formula & symmetry & theory & remark & result \\
\hline
cubic MnS₂ & Pa3̄ & GGA-PBEsol & - & lowest optical phonon at the zone centre (negative if imaginary) 154.2 cm⁻¹ \\
tetragonal Al₂Mg₆La & P4/mmm & LDA & doubtful & density of states within about 0.2 eV of the Fermi level 0.394 states/eV per atom \\
HgTeSeS & C2/m & r²SCAN+D3(BJ) & - & hole mass (harmonic mean over directions) 0.741 m_e; highest zone-centre vibration of the computed cell 330.0 cm⁻¹ \\
trigonal Hg₆SSe₂Te₃ & P3m1 & WC & doubtful: it includes the strain energy of another functional's geometry & formation energy -0.18 eV per atom \\